Calculated properties

crystal, symmetry, system, method, result, experiment
monoclinic WMoGe2As2, Cm, -, DFT-HSE06, computed minimum direct band gap 0.29 eV; energy relative to competing phases 8 meV/atom, -
monoclinic AgCuSiTe3, Cc, temperature: 300, "derived from AMSET without the carriers' screening of phonons (r²SCAN's bands fitted to HSE06's, with spin-orbit coupling), and from the phonons' Boltzmann equation (r²SCAN+rVV10)", maximum p-type thermoelectric figure of merit at 600 K (κL scaled from 300 K) 0.99, -
cubic BeAl2Se4, Fd-3m, -, DFT-r2SCAN, calculated density 4.59 g/cm^3; energy relative to competing phases 64 meV/atom; cohesive energy per atom 3.95 eV/atom, -
trigonal Ag3GaAl5, P3m1, -, DFT-r2SCAN, bulk modulus K 95 GPa, -
cubic Sc3CdN, Pm-3m, -, DFT-r2SCAN, E_f -1.12 eV/atom, -
CuPt-ordered Ga2AsP, R3m, -, G0W0 from r²SCAN (with r²SCAN's spin-orbit coupling added), "computed minimum direct band gap (G0W0+SOC) 1.95 eV; computed direct QP gap minus fundamental QP gap (G_0W_0, SOC included) 0.00 eV", -
trigonal Pt2SnS6, P-31m, temperature: 300, Boltzmann equation in r²SCAN+rVV10, "r²SCAN+rVV10 κl,avg at room temperature 35.4 W/(m·K); lowest principal lattice thermal conductivity at room temperature from the phonon Boltzmann equation with r2SCAN force constants 1.76 W/(m·K); lattice thermal conductivity anisotropy ratio κ_max/κ_min at room temperature (BTE, r2SCAN) 29.66; mean relative spectral width of the phonon modes at room temperature from Boltzmann transport theory at the r²SCAN level 0.44 %; fractional contribution of intermode tunnelling to κph at room temperature from the phonon Boltzmann equation in r2SCAN 0.66 %", -
tetragonal Li2HgSiTe4, I-42m, -, HSE06+D3, computed minimum direct band gap 1.73 eV; calculated density 5.54 g/cm^3; energy relative to competing phases 23 meV/atom, -
rhombohedral ZnPt3O7, R-3, -, DFT-HSE06, V/N 12.1 A^3/atom, -
orthorhombic Y15Bi4Mg5AsSe15, Pmm2, -, r²SCAN+rVV10, optical transmission window width above the lowest-energy plasmon 0.00 eV; width of the photon-energy range with indefinite permittivity 0.00 eV; chroma C* 8; lightness index L* 52; a* value -1; CIELAB b* -8, -
MgAl2Ti3O10, Amm2, -, DFT-r2SCAN, net magnetization 0.00 μB/atom, -
B2 NiBe, -, -, DFT-r2SCAN, shear modulus 70.9 GPa; Young modulus 190 GPa, Young's modulus 186 GPa (B2)